DFT results

- beta-SiC, Au atom occupying a Si lattice site, ground-state configuration in each charge state: HSE (remark: the spin is unsure; it may have changed its form; not checked against measurements) thermodynamic transition level (0/-1) relative to the valence band maximum, uniaxial stress along [110] giving +1% strain, energetically preferred orientation 1.563 eV